zinc-blende GaAs (space group F$\bar{4}$3m), $\mathrm{Ga_{As}}$–$\mathrm{As_{Ga}}$ pair, charge +1, spin 1/2, about Cs symmetry, nucleus: Ga with 4 As at 2.45 to 2.47 Å, 6.17 Å from the atom with the most spin, mean of 2 alike by PBEsol on HSE06 geometries (remark: probably depends on the cell's size; sensitive to the k-mesh; the isotropic part lacks core polarization) → A$_{iso}$(⁶⁹Ga) 15.6 MHz, anisotropic part (A∥ − a$_{iso}$)/2 of the ⁶⁹Ga hyperfine interaction 5.61 MHz
wurtzite GaN (space group P63mc), Li on Ga's site next to Si on Ga's site, charge +1, spin 1, about C1 symmetry, nucleus: Ga with 4 N at 1.92 to 1.98 Å, 1.94 Å from the atom with the most spin by DD-PBE0 on HSE06 geometries (remark: the isotropic part lacks core polarization) → A$_{iso}$(⁶⁹Ga) -50.2 MHz, anisotropic part (A∥ − a$_{iso}$)/2 of the ⁶⁹Ga hyperfine interaction 0.70 MHz
β-Ga2O3 (space group C2/m), Li on Ga's site, charge -1, spin 1/2, on the Ga site with 4 O at a mean 1.84 Å, about Cs symmetry, nucleus: Ga with 6 O at 1.84 to 2.13 Å, 4.3 Å from the atom with the most spin, mean of 2 alike by HSE (remark: the isotropic part lacks core polarization) → A$_{iso}$(⁶⁹Ga) -3.25 MHz, anisotropic part (A∥ − a$_{iso}$)/2 of the ⁶⁹Ga hyperfine interaction 0.22 MHz